DFT results

We ran hybrid DFT (HSE06) on Li6TaBiO8 (Fmm2, no. 42) (under uniaxial strain of -1% in the [010] direction) and found that its distance from Bi to its farthest first-shell neighbor is 2.185 Å and its mean transverse strain ε_trans is 0.244 %. When ScBi3Ru2O9 (C2/m, no. 12) (under an applied pressure of 15 GPa) is calculated with DFT (r2SCAN), the distance from Bi to its farthest first-shell neighbor is 2.967 Å and the (V − V0)/V0 is -8.136 %. We ran DFT (r2SCAN) on Bi2S3 (Pccn, no. 56) ((001) biaxial strain, ε = +1.6%) and found that its distance from Bi to its farthest first-shell neighbor is 3.649 Å and its lattice strain perpendicular to the (001) planes is -0.138 %. We ran DFT (r2SCAN) on CoFeBi2O8 (Cmmm, no. 65) ((100) biaxial strain, ε = +0.75%) and found that its distance from Bi to its farthest first-shell neighbor is 2.162 Å and its lattice strain perpendicular to the (100) planes is -0.451 %.